First-principles data

Compound; Space group; Case; Theory; Remark; Result
isolated Ir atom on substrate-free 1H-WS2 single layer with a same-side S vacancy pair on nearest-neighbour sites of the upper face; -; at its adsorption site for approach from above; r2SCAN+rVV10; -; "QTAIM charge of Ir -0.43 e; local magnetic moment on the Ir atom from Hirshfeld partitioning 0.68 Bohr magnetons; net spin magnetization 1 Bohr magnetons; nearest-neighbor Ir–W distance 2.47 Å"
the gas-phase reaction Si(CH3)2(N(CH3)2)2 + SiF(OH)(OSiH3)2 → Si(CH3)2(N(CH3)2)(OSiF(OSiH3)2) + HN(CH3)2; -; "second reactant: a molecular model of a silanol beside a fluoride; surface modeled: silica"; transition-state theory with Eckart tunneling on PW6B95-D3(BJ)//ωB97X-D3(BJ); "not checked against measurements; part of the path wasn't followed, so the barrier may be higher"; "log10 of the high-pressure-limit rate constant (cm³ molecule⁻¹ s⁻¹) at 100 °C -21.0; log10 of the high-pressure-limit rate constant (cm³ molecule⁻¹ s⁻¹) at 200 °C -20.4; log10 of the high-pressure-limit rate constant (cm³ molecule⁻¹ s⁻¹) at 300 °C -20.0; log10 of the high-pressure-limit rate constant (cm³ molecule⁻¹ s⁻¹) at 400 °C -19.7"
the gas-phase ion-pair formation e⁻ + CoCl2(OH) → CoCl(OH)⁺ + Cl⁻ + e⁻; -; -; r2SCAN-D4//ωB97X-D3(BJ); not checked against measurements; thermochemical threshold at 0 K 8.55 eV
amorphous In-Ga-Zn oxide (In:Ga:Zn = 5:1:6); -; O atom (bonded to 2 In and 2 Zn at 1.88 to 2.22 Å), defect-free, quenched sample 4; r2SCAN with semicore states; "such values missed their lab check; a learned potential made the glass"; nuclear quadrupole coupling constant C_Q of ¹⁷O -2.02 MHz
diamond cubic silicon; Fd-3m; F_i-Au_Si associate, charge +1, spin 1/2, about Cs symmetry, nucleus: Si with 4 Si at 2.34 to 2.35 Å, 3.72 Å from the atom with the most spin; DD-PBE0 on HSE06 geometries; -; atomic spin population (Voronoi partitioning) 0.053 electrons
amorphous InGaZnO4 of low density (5.24 g/cm³); -; In atom (bonded to 5 O at 2.06 to 2.20 Å), defect-free, quenched sample 6; r2SCAN with semicore states; "such values missed their lab check, which had only other elements; a learned potential made the glass"; nuclear quadrupole interaction constant C_Q(¹¹⁵In) -97 MHz
hydroxylated monoclinic HfO2(-111), with 2.3 terminal OH and 2.3 bridging OH per nm²; -; "band of the Zn-O stretch of O bonded to two Hf and Zn (mixed with the motion of the slab's own bonds; 2 modes per cell) at the reacting site after the step O-H* + ZnEt2 → O-ZnEt* + C2H6, 1.3 nm² cell"; DFT-PBEsol; the product may have lower forms; ⟨d⟩ of the stretching bonds 1.878 Å
gaseous VCl3(SMe)⁺; -; singlet, cation of: trichloro(methanethiolato)vanadium; B2GP-PLYP-D3(BJ)//ωB97X-D3(BJ); -; E_el(S = 1) − E_el(S = 0) 1.58 eV